| formula | symmetry | case | method | remark | result | measured |
|---|---|---|---|---|---|---|
| cubic RbClO4 | F-43m | - | r2SCAN | - | maximum electronic contribution to the Pockels coefficient 0.48 pm/V; index of refraction (n) 1.437 | RbClO4 (rhombic): refractive index 1.4701 (single value listed) |
| ScPSe2S2 | P-1 | 300 K | r²SCAN+rVV10 | - | median mean free path of heat-carrying phonons 32 nm; thermal-conductivity-weighted median phonon group velocity 2.0 km s⁻¹; thermal-conductivity-weighted median phonon lifetime 13 ps | - |
| ZnRh2Se4 | Fd-3m | mobile electrons | r²SCAN + spin-orbit coupling | The undoped crystal's own electrons and holes change the coefficient by 10 μV/K or more up to 10¹⁸ per cm³ at 600 K and up to 10¹⁹ at 900 K, and the second set's often at heavier doping and lower temperature too. Those values hang on the gap, and on giving electrons and holes the same relaxation time. r2SCAN usually makes a gap too narrow. HSE06 gives these bands a gap of 1.17 eV | peak relaxation-time-normalized power factor at 300 K with S at least 100 μV K⁻¹ in absolute value 11 ×10¹⁰ W/(m K² s) | - |
| BiSc2IrO8 | Cmmm | 300 K | r2SCAN | - | median mean free path of heat-carrying phonons 63 nm; thermal-conductivity-weighted median phonon group velocity 3.3 km s⁻¹; thermal-conductivity-weighted median phonon lifetime 19 ps | - |
| vanadium dioxyfluoride (VO2F) | Cc | - | r2SCAN | - | hole Fröhlich parameter αh 3.90; hole polaron binding energy 331 meV; effective mass of the hole polaron 8.4 m_0; ⟨ħω_LO⟩ 79 meV | - |
| Al2SeO6 | Pnnm | 600 K | r2SCAN | - | 3rd-order/2nd-order force ratio in percent for thermal displacements with classical statistics 14; 4ph percentage of the scattering rate of heat-carrying modes 4; 100 × κC/(κP + κC) 6 | - |
| CuBe2GaS4 | I-42m | - | r2SCAN | signs depend on the cell's orientation | electronic contribution to the Pockels coefficient r41 -0.18 pm/V; electronic contribution to the Pockels coefficient r63 -0.18 pm/V | - |
| LiVO2 | C2/m | at 300 K | r²SCAN+U | - | κph 11 W m-1 K-1; lattice contribution to thermal conductivity in the isotopically pure limit 11 W m-1 K-1; phonon thermal conductivity for a grain size of 100 nm 8.7 W m-1 K-1; lattice thermal diffusivity 3.1 mm²/s; volumetric heat capacity at constant volume 3.52 MJ/(m³ K); heat-capacity-weighted phonon–phonon linewidth in per cent of frequency 2.4 | - |